Simulation summary

| Crystal | Space group | Case | Method | Remark | Result |
|---|---|---|---|---|---|
| Zr$_{3}$TiIn$_{2}$C$_{2}$ | P3m1, No. 156 | - | AM05 | - | average DOS within approximately ±0.2 eV of the Fermi level 0.297 states/eV per atom |
| TaW$_{7}$ | Cmmm, No. 65 | - | LAK | - | average DOS within approximately ±0.2 eV of the Fermi level 0.329 states/eV per atom |
| TiVGe2 | Pmm2 | +1.5% biaxial strain in the (100) plane | DFT-r2SCAN | - | average DOS within approximately ±0.2 eV of the Fermi level 0.589 states/eV per atom; average electron speed at the Fermi level 4.487 10⁵ m/s; energy relative to the unstrained structure 3.862 meV atom⁻¹; average of the two in-plane principal stresses (tension taken as positive) 3.238 GPa |
| TiTaNiSi3 | Amm2 | - | BEEF-vdW | - | average DOS within approximately ±0.2 eV of the Fermi level 0.612 states/eV per atom |
| Y$_{2}$AuPd$_{3}$ | P4mm, No. 99 | +1% strain applied along the [100] axis | DFT-HSE06 | doubtful | average DOS within approximately ±0.2 eV of the Fermi level 0.311 states/eV per atom |
| CsRbCd$_{2}$Bi$_{2}$ | P4mm, No. 99 | - | DFT-PBEsol | - | average DOS within approximately ±0.2 eV of the Fermi level 0.125 states/eV per atom; polycrystalline shear modulus in the Voigt-Reuss-Hill approximation 9.42 GPa; VRH-averaged elastic modulus E 24.11 GPa; single-crystal elastic constant C11 39.50 GPa; single-crystal elastic constant C12 10.53 GPa; single-crystal elastic constant C13 11.32 GPa |
| NbVB$_{6}$ | Cm, No. 8 | cell parameters taken from MnVB$_{6}$ | TPSS | - | average DOS within approximately ±0.2 eV of the Fermi level 0.145 states/eV per atom |
| ZnSi$_{5}$ | Cmmm, No. 65 | - | DFT-HSE06 | - | average DOS within approximately ±0.2 eV of the Fermi level 0.378 states/eV per atom |
| MgRh$_{4}$Ga$_{3}$ | Cmmm, No. 65 | - | DFT-r2SCAN | - | average DOS within approximately ±0.2 eV of the Fermi level 0.177 states/eV per atom |
| P3Se4 | R-3m | - | SOGGA | - | average DOS within approximately ±0.2 eV of the Fermi level 0.428 states/eV per atom |
| FeNiLi$_{2}$ | P4mm, No. 99 | - | DFT (LDA) | - | average DOS within approximately ±0.2 eV of the Fermi level 0.928 states/eV per atom; average electron speed at the Fermi level 2.818 10⁵ m/s; spin polarisation of the electronic states near the Fermi level -31.76 %; maximum site-projected spin moment 2.199 Bohr magnetons |
| TiMn2Se6 | P-3m1 | at 3 GPa | rev-vdW-DF2 | - | average DOS within approximately ±0.2 eV of the Fermi level 0.510 states/eV per atom; spin polarisation of the electronic states near the Fermi level -32.12 %; maximum site-projected spin moment 2.683 Bohr magnetons |
| AlB2-type HfB$_{2}$ | P6/mmm, No. 191 | +3% strain applied along the [0001] axis | DFT-PBEsol | - | average DOS within approximately ±0.2 eV of the Fermi level 0.100 states/eV per atom; energy relative to the unstrained structure 11.25 meV atom⁻¹; σ (uniaxial, tension positive) 12.32 GPa |
| Hf$_{4}$AuZnC$_{2}$ | P$\bar{6}$m2, No. 187 | - | TPSS | - | average DOS within approximately ±0.2 eV of the Fermi level 0.581 states/eV per atom |
| Mn$_{4}$OsGe | Cmmm, No. 65 | - | DFT-HSE06 | - | average DOS within approximately ±0.2 eV of the Fermi level 0.415 states/eV per atom; spin polarisation of the electronic states near the Fermi level -27.89 %; maximum site-projected spin moment 4.283 Bohr magnetons |
| PdAuIn2 | P-3m1 | - | TM | - | average DOS within approximately ±0.2 eV of the Fermi level 0.419 states/eV per atom; average electron speed at the Fermi level 9.355 10⁵ m/s |